Calculated properties

## AgPt in R3̄m, No. 166, at 5 GPa
r²SCAN results
relative change in volume ΔV/V_0: -2.594 %

## InS in Pnnm, +1.12% shear strain between [010] and [100]
r²SCAN results
mean nearest-neighbor separation: 2.525 Å
minimum first-shell distance around S: 2.523 Å
longest center-to-vertex distance in the S coordination polyhedron: 2.561 Å

## ordered Cd₀.₂₅Zn₀.₇₅Pt in I4/mmm, No. 139
DFT-LDA results
density of electronic states g(E) within roughly 0.2 eV on either side of the Fermi level: 0.228 states/eV per atom

## Li₃N in P6/mmm, No. 191
RPA@r2SCAN results
heat of formation: -0.45 eV/atom
expt.: formation enthalpy -164 kJ/mol

## C₅H₁₂N₂S in P2₁/c, No. 14, at 0.5 GPa
rVV10 results
lowest optical phonon frequency at Γ (imaginary shown as negative): 41.45 cm-1

## PdPtCoCu in Pmmm, No. 47
PET-OMat-S (machine-learned potential) results
arithmetic mean of the Voigt and Reuss shear moduli: 61.72 GPa
isotropic Young's modulus in the Voigt–Reuss–Hill (VRH) scheme: 164.2 GPa
VRH Poisson's ratio: 0.330
longitudinal acoustic velocity (polycrystalline average): 4.342 km s⁻¹
isotropic aggregate V_S: 2.185 km s⁻¹
θ_D^el: 305.5 K

## PN₉ in R3̄, No. 148
MVS results
calculated smallest valence-to-conduction band gap at the same k-point: 3.690 eV

## Cu₃Pt₅ in Cmmm, No. 65
r²SCAN results
density of electronic states g(E) within roughly 0.2 eV on either side of the Fermi level: 0.780 states/eV per atom
arithmetic mean of the Voigt and Reuss shear moduli: 69.49 GPa
isotropic Young's modulus in the Voigt–Reuss–Hill (VRH) scheme: 189.3 GPa
VRH Poisson's ratio: 0.362
longitudinal acoustic velocity (polycrystalline average): 4.308 km s⁻¹
isotropic aggregate V_S: 2.004 km s⁻¹

## ZrLi₂Rb₂Se₄ in C222, No. 21
HSE results
volume per atom: 30.6 Å^3/atom

## TiN2 in Pnnm
DFT-LDA results
density of electronic states g(E) within roughly 0.2 eV on either side of the Fermi level: 0.232 states/eV per atom

## Ag4SiGeS6 in P1, +2% uniaxial strain along [100]
r²SCAN results
remark: doubtful
orientationally averaged effective hole mass (harmonic average): 0.716 mₑ

## Zr2CoPtCu2In2 in P-4m2
r²SCAN results
volume per atom: 16.7 Å^3/atom

## C₁₀H₄Br₂N₄S₄ in P2₁/c, No. 14, at 4 GPa
HSE06+D3(BJ) results
effective mass of electrons: 1.34 mₑ

## Br in I4/mmm, No. 139
r2SCAN+D3(BJ) results
density of electronic states g(E) within roughly 0.2 eV on either side of the Fermi level: 0.420 states/eV per atom
avg. Fermi velocity v_F: 12.99 10⁵ m/s

## GaScSi₂ in P3̄m1, No. 164
GGA-PBEsol results
calculated E_g: 0.00 eV

## ordered Ta₂.₇₅Nb₀.₂₅Cr in Pm3̄m, No. 221, -2% uniaxial strain along [111]
r²SCAN results
a: 6.393 Å
volumetric mass density: 14.57 g/cm³
mean nearest-neighbor separation: 2.708 Å
minimum first-shell distance around Nb: 2.717 Å
longest center-to-vertex distance in the Nb coordination polyhedron: 2.776 Å
⟨ε_⊥⟩: 0.882 %

## ordered SnS₀.₂Te₀.₈ in R3̄m, No. 166, at 2 GPa
GGA-PBEsol results
volume per atom: 28.3 Å^3/atom

## BiS₂ in C2/m, No. 12
PET-MAD-S 1.6+D3(BJ) (machine-learned potential) results
volume per atom: 24.0 Å^3/atom

## C₆H₃Cl₂NO₂ in P2₁/m, No. 11
r2SCAN+D4 results
calculated E_g: 2.40 eV

## ordered SnS₀.₈Se₀.₂ in I4/m, No. 87
WC results
remark: doubtful: it includes the strain energy of another functional's geometry
heat of formation: -0.46 eV/atom

## C6H6IP in P21/m
DFT-LDA results
remark: doubtful: it includes the strain energy of another functional's geometry
heat of formation: 0.03 eV/atom

## ZrTiNi2Ge2 in Pmn21
r²SCAN results
heat of formation: -0.76 eV/atom

## ordered Mg₀.₅Zn₀.₅GaAlO₄ in Imm2, No. 44, -1.5% biaxial strain in the (001) plane, other dimensions held
evGW0@r2SCAN results
strong-absorption onset (α = 10 μm⁻¹): 7.428 eV
589 nm reflectivity: 6.669 %
n at 589 nm: 1.696
optical extinction coefficient at a wavelength of 589 nm: 0.000
n at 193 nm: 1.886
optical extinction coefficient at a wavelength of 193 nm: 0.000

## ZnSnPb₂S₄ in Pm, No. 6
PET-OMat-S (machine-learned potential) results
heat of formation: -0.49 eV/atom

## AlErSi₂ in P3̄m1, No. 164
HSE results
volume per atom: 19.2 Å^3/atom

## TaYN₂O in P4mm, No. 99, at 10 GPa
PET-MAD-S 1.6+D3(BJ) (machine-learned potential) results
volume per atom: 12.5 Å^3/atom

## GaCr₆P in Pm3̄, No. 200
HSEsol results
VRH Poisson's ratio: 0.261
longitudinal acoustic velocity (polycrystalline average): 8.100 km s⁻¹
isotropic aggregate V_S: 4.608 km s⁻¹
θ_D^el: 689.2 K

## cubic perovskite CaTlF₃
DD-PBE0 results
calculated E_g: 7.31 eV

## Sc₂O₃ in R3̄c, No. 167
GGA-PBEsol results
heat of formation: -3.63 eV/atom
expt.: Sc2O3 (Ia-3): formation enthalpy -1905 kJ/mol, or -3.949 eV/atom

## β-PbO in Pbcm, +2.4% biaxial strain in the (100) plane
r2SCAN+rVV10 results
strain energy per atom: 6.149 meV/atom
half-trace of the in-plane stress tensor (compression negative): 2.244 GPa

## Ni₄PtPd₂Cr in P4/mmm, No. 123
GGA-PBEsol results
remark: not the ground state
longitudinal acoustic velocity (polycrystalline average): 5.387 km s⁻¹
isotropic aggregate V_S: 2.829 km s⁻¹
θ_D^el: 408.7 K

## Al₆Zn₂HfY₃ in R3m, No. 160
r²SCAN results
volumetric mass density: 5.378 g/cm³
mean nearest-neighbor separation: 2.833 Å
a: 5.466 Å
unit-cell edge length c: 26.42 Å
⟨d_NN⟩ (Y site, 16-fold coordination): 3.235 Å